Task: estimate the LAK ΔSCF on r2SCAN geometries result for a Zn atom (with a share of the trapped electrons; neighbours O at 1.99, 2.00 and 2.18 Å; nearest metal Ga at 2.51 Å; 1.81 Å from the defect) at an O vacancy (charge 0; the missing O was bonded to 1 In, 1 Ga and 2 Zn; nearest metals Ga at 1.7 Å, Zn at 1.8 Å, Zn at 2.3 Å, In at 2.4 Å and Zn at 3.2 Å) in InGaZnO4 with an amorphous structure (remark: not checked against measurements; a learned potential made the glass).
Answer: core-level Zn 2p binding-energy shift (relative to its element's mean in the defect-free film) -0.22 eV

Task: estimate the r2SCAN ΔSCF result for a Zn atom (neighbours O at 1.90, 1.91, 1.98 and 2.11 Å; nearest metal In at 3.06 Å; 2.87 Å from the defect) at interstitial H (charge +1; as a hydroxyl; nearest metals In at 2.6 Å, In at 2.7 Å, Zn at 2.9 Å, In at 2.9 Å and In at 3.1 Å) in amorphous In-Ga-Zn oxide (In:Ga:Zn = 3:1:1) (remark: not checked against measurements; a learned potential made the glass; without the cell's charged background, about 0.2 eV higher per unit of positive charge).
Answer: core-level Zn 2p binding-energy shift (relative to its element's mean in the defect-free film) 0.38 eV

Task: estimate the LAK ΔSCF on r2SCAN geometries result for a Zn atom (neighbours O at 1.92, 1.93, 1.93 and 1.99 Å; nearest metal Zn at 3.12 Å; 2.47 Å from the defect) at interstitial H (charge +1; as a hydroxyl; nearest metals Zn at 2.5 Å, Zn at 2.5 Å, Zn at 2.5 Å, Zn at 2.6 Å and Zn at 2.7 Å) in a-In-Zn-O (cation ratio In:Zn = 1:5) (remark: not checked against measurements; a learned potential made the glass; without the cell's charged background, about 0.2 eV higher per unit of positive charge).
Answer: core-level Zn 2p binding-energy shift (relative to its element's mean in the defect-free film) -0.08 eV

Task: estimate the r2SCAN ΔSCF on HSE06 geometries result for a Zn atom (bonded to 4 O at 1.92 to 2.06 Å; 6.7 Å into the amorphous InGaZnO4 from the interface) in a stack of a-Al2O3 on a-InGaZnO4 (remark: atoms' shifts narrowly missed their lab check; one small model of the interface).
Answer: core-level Zn 2p binding-energy shift (relative to the mean line inside the amorphous InGaZnO4) -0.04 eV

Q: What does r2SCAN ΔSCF give for a Zn atom (with a share of the trapped electrons; neighbours O at 1.89, 1.98 and 2.04 Å; nearest metal Ga at 2.38 Å; 3.44 Å from the defect) at an O vacancy holding one H (charge -1; as H on metal; the missing O was bonded to 1 In, 2 Ga and 1 Zn; nearest metals Zn at 1.8 Å, In at 2.2 Å, Ga at 2.4 Å, Ga at 3.1 Å and Zn at 3.4 Å) in amorphous oxide with a metal composition of In:Ga:Zn = 1:2:1 (remark: not checked against measurements; a learned potential made the glass; it may ionize in a larger cell; metals trap two of the electrons, and in HSE06 such forms are almost never as stable as charge +1; without the cell's charged background, about 0.2 eV higher per unit of positive charge)?
A: The core-level Zn 2p binding-energy shift (relative to its element's mean in the defect-free film) is -0.53 eV.

Q: What does LAK ΔSCF on r2SCAN geometries give for a Zn atom (neighbours O at 1.97, 2.01 and 2.11 Å; H at 1.66 Å; nearest metal Zn at 2.64 Å; 1.66 Å from the defect) at interstitial H (charge -1; as H on metal; nearest metals Zn at 1.7 Å, Zn at 1.9 Å, Zn at 2.3 Å, Zn at 2.8 Å and Zn at 3.0 Å) in a-Ga-Zn-O (cation ratio Ga:Zn = 1:1) (remark: not checked against measurements; a learned potential made the glass; usually not the lowest form at this charge; includes a lasting rearrangement of the glass; without the cell's charged background, about 0.2 eV higher per unit of positive charge)?
A: The core-level Zn 2p binding-energy shift (relative to its element's mean in the defect-free film) is 0.44 eV.

Task: estimate the LAK ΔSCF on r2SCAN geometries result for a Zn atom (with a share of the trapped electrons; neighbours O at 1.98, 1.99 and 2.04 Å; nearest metal Ga at 2.42 Å; 2.37 Å from the defect) at interstitial H (charge -1; as a hydroxyl; nearest metals Zn at 2.4 Å, Zn at 2.4 Å, Zn at 2.5 Å, In at 2.8 Å and In at 2.9 Å) in amorphous oxide with a metal composition of In:Ga:Zn = 3:1:2 (remark: not checked against measurements; a learned potential made the glass; metals trap two of the electrons, and in HSE06 such forms are almost never as stable as charge +1; without the cell's charged background, about 0.2 eV higher per unit of positive charge).
Answer: core-level Zn 2p binding-energy shift (relative to its element's mean in the defect-free film) -0.21 eV

Q: What does r2SCAN ΔSCF give for a Zn atom (neighbours O at 1.91, 1.93, 1.97 and 2.33 Å; nearest metal Zn at 2.84 Å; 2.9 Å from the defect) at interstitial H (charge +1; as a hydroxyl; nearest metals Zn at 2.6 Å, In at 2.7 Å, In at 2.7 Å, In at 2.9 Å and Zn at 2.9 Å) in amorphous oxide with a metal composition of In:Ga:Zn = 5:1:6 (remark: not checked against measurements; a learned potential made the glass; without the cell's charged background, about 0.2 eV higher per unit of positive charge)?
A: The core-level Zn 2p binding-energy shift (relative to its element's mean in the defect-free film) is 0.15 eV.

Q: What does HSE06 ΔSCF on r2SCAN geometries give for the silver-vacancy pair (Ag_Zn–V_O) in zinc oxide (charge +1, atom: Zn with 3 O at 1.89 to 1.91 Å, 2.3 Å from the defect) (remark: such values missed their lab check, which had only other elements)?
A: The core-level Zn 2p binding-energy shift (relative to the perfect crystal) is 1.39 eV.

Task: estimate the HSE06 ΔSCF on r2SCAN geometries result for a Zn atom (neighbours O at 1.94, 2.00, 2.01 and 2.11 Å; nearest metal Zn at 2.87 Å) in amorphous oxide with a metal composition of In:Ga:Zn = 1:3:6 (undefected host, quenched structure no. 4) (remark: not checked against measurements; a learned potential made the glass).
Answer: core-level Zn 2p binding-energy shift (relative to its element's mean in the defect-free film) 0.57 eV

Q: What does HSE06 ΔSCF on r2SCAN geometries give for a random atom in amorphous oxide with a metal composition of In:Ga:Zn = 2:2:1 (in the absence of defects) (remark: not checked against measurements; a learned potential made the glass)?
A: The core-level Zn 2p binding-energy shift (relative to its element's mean in the defect-free film, mean over 16 sites) is 0.02 eV, the core-level Zn 2p binding-energy shift (relative to its element's mean in the defect-free film, lowest of 16 sites) is -0.43 eV, the core-level Zn 2p binding-energy shift (relative to its element's mean in the defect-free film, highest of 16 sites) is 0.44 eV, the scatter (1σ) of the core-level Zn 2p binding-energy shift (over 16 sites) is 0.23 eV, the core-level Zn 2p binding-energy shift (relative to its element's mean in the defect-free film, mean over the 10 sites where it's bonded to 4 O) is 0.01 eV and the core-level Zn 2p binding-energy shift (relative to its element's mean in the defect-free film, mean over the 6 sites where it's bonded to 5 O) is 0.02 eV.

Task: estimate the LAK ΔSCF on r2SCAN geometries result for a Zn atom (neighbours O at 1.89, 1.90, 1.98 and 2.16 Å; nearest metal Zn at 3.00 Å) in amorphous oxide with a metal composition of In:Ga:Zn = 2:1:3 (undefected host, quenched structure no. 1) (remark: not checked against measurements; a learned potential made the glass).
Answer: core-level Zn 2p binding-energy shift (relative to its element's mean in the defect-free film) -0.04 eV

Q: What does r2SCAN ΔSCF give for a Zn atom (with a share of the trapped electrons; neighbours O at 1.95 and 1.99 Å; nearest metal Zn at 2.39 Å; 1.36 Å from the defect) at an O vacancy (charge 0; the missing O was bonded to 4 Zn; nearest metals Zn at 1.4 Å, Zn at 1.9 Å, Zn at 1.9 Å, Ga at 3.3 Å and Zn at 3.5 Å) in amorphous Ga-Zn oxide (Ga:Zn = 1:5) (remark: not checked against measurements; a learned potential made the glass)?
A: The core-level Zn 2p binding-energy shift (relative to its element's mean in the defect-free film) is 0.68 eV.

Q: What does LAK ΔSCF on r2SCAN geometries give for a Zn atom (with a share of the trapped electrons; neighbours O at 1.93, 2.00 and 2.07 Å; nearest metal Ga at 2.33 Å; 2.52 Å from the defect) at interstitial H (charge -1; as a hydroxyl; nearest metals Ga at 2.5 Å, Zn at 2.5 Å, Ga at 2.6 Å, In at 3.0 Å and Zn at 3.4 Å) in amorphous oxide with a metal composition of In:Ga:Zn = 1:3:2 (remark: not checked against measurements; a learned potential made the glass; metals trap two of the electrons, and in HSE06 such forms are almost never as stable as charge +1; without the cell's charged background, about 0.2 eV higher per unit of positive charge)?
A: The core-level Zn 2p binding-energy shift (relative to its element's mean in the defect-free film) is -0.47 eV.

Task: estimate the r2SCAN ΔSCF result for a Zn atom (neighbours O at 1.91, 1.94, 1.98 and 2.04 Å; nearest metal Ga at 3.11 Å) in a-Ga-Zn-O (cation ratio Ga:Zn = 5:1) (undefected host, quenched structure no. 1) (remark: not checked against measurements; a learned potential made the glass).
Answer: core-level Zn 2p binding-energy shift (relative to its element's mean in the defect-free film) -0.26 eV

Q: What does LAK ΔSCF on r2SCAN geometries give for a Zn atom (neighbours O at 1.90, 1.96 and 2.00 Å; H at 1.64 Å; nearest metal Zn at 2.70 Å; 1.64 Å from the defect) at an O vacancy holding one H (charge -1; as H on metal; the missing O was bonded to 1 In, 1 Ga and 2 Zn; nearest metals In at 1.7 Å, In at 2.1 Å, Zn at 2.2 Å, Ga at 2.7 Å and Zn at 3.2 Å) in amorphous oxide with a metal composition of In:Ga:Zn = 1:1:2 (remark: not checked against measurements; a learned potential made the glass; metals trap two of the electrons, and in HSE06 such forms are almost never as stable as charge +1; includes a lasting rearrangement of the glass; without the cell's charged background, about 0.2 eV higher per unit of positive charge)?
A: The core-level Zn 2p binding-energy shift (relative to its element's mean in the defect-free film) is -0.31 eV.

Task: estimate the r2SCAN ΔSCF result for a Zn atom (neighbours O at 1.89, 1.90 and 2.33 Å; H at 1.66 Å; nearest metal Zn at 2.60 Å; 1.66 Å from the defect) at an O vacancy holding one H (charge -1; as H on metal; the missing O was bonded to 1 In and 3 Zn; nearest metals Zn at 1.9 Å, Zn at 2.0 Å, Zn at 2.1 Å, In at 2.1 Å and Zn at 3.0 Å) in amorphous In-Zn oxide (In:Zn = 1:3) (remark: not checked against measurements; a learned potential made the glass; it may ionize in a larger cell; metals trap two of the electrons, and in HSE06 such forms are almost never as stable as charge +1; without the cell's charged background, about 0.2 eV higher per unit of positive charge).
Answer: core-level Zn 2p binding-energy shift (relative to its element's mean in the defect-free film) 0.62 eV

Task: estimate the LAK ΔSCF on r2SCAN geometries result for a Zn atom (neighbours O at 1.91, 1.92, 1.94 and 2.04 Å; nearest metal Zn at 2.86 Å; 2.08 Å from the defect) at an O vacancy (charge +2; the missing O was bonded to 3 In and 1 Zn; nearest metals Zn at 2.1 Å, In at 2.2 Å, In at 2.8 Å, In at 2.9 Å and Ga at 3.1 Å) in amorphous oxide with a metal composition of In:Ga:Zn = 2:1:1 (remark: not checked against measurements; a learned potential made the glass; includes a lasting rearrangement of the glass; without the cell's charged background, about 0.2 eV higher per unit of positive charge).
Answer: core-level Zn 2p binding-energy shift (relative to its element's mean in the defect-free film) 0.43 eV

Q: What does HSE06 ΔSCF give for a Zn atom (bonded to 5 O at 1.95 to 2.22 Å; 2.0 Å into the amorphous In3GaZn2O8 from the interface) in a stack of a-Al2O3 on a-In3GaZn2O8 (remark: atoms' shifts narrowly missed their lab check; one small model of the interface)?
A: The core-level Zn 2p binding-energy shift (relative to the mean line inside the amorphous In3GaZn2O8) is 0.61 eV.

Task: estimate the LAK ΔSCF on r2SCAN geometries result for a Zn atom (neighbours O at 1.96, 1.98, 2.06 and 2.06 Å; nearest metal Zn at 3.08 Å; 2.13 Å from the defect) at an O vacancy (charge +2; the missing O was bonded to 1 In, 1 Ga and 2 Zn; nearest metals Zn at 1.7 Å, Zn at 2.1 Å, Ga at 2.3 Å, In at 2.7 Å and Zn at 3.1 Å) in amorphous oxide with a metal composition of In:Ga:Zn = 1:1:4 (remark: not checked against measurements; a learned potential made the glass; without the cell's charged background, about 0.2 eV higher per unit of positive charge).
Answer: core-level Zn 2p binding-energy shift (relative to its element's mean in the defect-free film) 0.59 eV

Task: estimate the HSE06 ΔSCF on r2SCAN geometries result for a Zn atom (neighbours O at 1.90, 1.94, 1.99 and 2.02 Å; nearest metal Zn at 2.95 Å; 2.53 Å from the defect) at interstitial H (charge +1; as a hydroxyl; nearest metals Ga at 2.4 Å, Zn at 2.5 Å, Zn at 2.6 Å, Zn at 3.1 Å and Ga at 3.2 Å) in amorphous oxide with a metal composition of In:Ga:Zn = 5:1:3 (remark: not checked against measurements; a learned potential made the glass; includes a lasting rearrangement of the glass; without the cell's charged background, about 0.2 eV higher per unit of positive charge).
Answer: core-level Zn 2p binding-energy shift (relative to its element's mean in the defect-free film) 0.06 eV

Task: estimate the r2SCAN ΔSCF result for a Zn atom (neighbours O at 1.82 and 1.92 Å; H at 1.58 Å; nearest metal Zn at 2.78 Å; 1.58 Å from the defect) at interstitial H (charge -1; as H on metal; nearest metals Zn at 1.6 Å, Zn at 1.7 Å, Zn at 2.4 Å, Zn at 2.8 Å and Ga at 3.5 Å) in a-Ga-Zn-O (cation ratio Ga:Zn = 2:1) (remark: not checked against measurements; a learned potential made the glass; usually not the lowest form at this charge; includes a lasting rearrangement of the glass; without the cell's charged background, about 0.2 eV higher per unit of positive charge).
Answer: core-level Zn 2p binding-energy shift (relative to its element's mean in the defect-free film) 0.24 eV

Q: What does LAK ΔSCF on r2SCAN geometries give for a Zn atom (neighbours O at 1.92, 1.98 and 2.06 Å; H at 1.74 Å; nearest metal Zn at 2.74 Å; 1.74 Å from the defect) at interstitial H (charge -1; as H on metal; nearest metals Zn at 1.7 Å, In at 2.3 Å, In at 2.4 Å, In at 2.5 Å and In at 3.0 Å) in amorphous In-Ga-Zn oxide (In:Ga:Zn = 4:1:1) (remark: not checked against measurements; a learned potential made the glass; usually not the lowest form at this charge; includes a lasting rearrangement of the glass; without the cell's charged background, about 0.2 eV higher per unit of positive charge)?
A: The core-level Zn 2p binding-energy shift (relative to its element's mean in the defect-free film) is 0.03 eV.